DFT results

yttrium manganese tin silicide (YMn2SnSi) (Cmcm) by GGA-PBEsol => energy of mixing from YMn2Si2 and YMn2Sn2 in the I4/mmm structure 37.65 meV/atom, Poisson's ratio (Hill average) 0.326, longitudinal speed of sound in a polycrystal 5.128 km/s, transverse speed of sound in a polycrystal 2.605 km/s, elastic Debye temperature 335.0 K